First-principles data

TS(VCl₄ + SiHCl₃ → V(SiCl₃)Cl₃ + HCl, gas-phase silylation), on the doublet surface; ωB97X-D3(BJ) (remark: spin-contaminated); length of the V-Cl bond being cleaved: 2.44 Å; Mayer bond index of the breaking V···Cl bond: 0.61; length of the H-Si bond being cleaved: 1.95 Å; Mayer bond index of the breaking H···Si bond: 0.15; bond-forming V···Si distance: 2.73 Å; Mayer bond order of the incipient V···Si bond: 0.54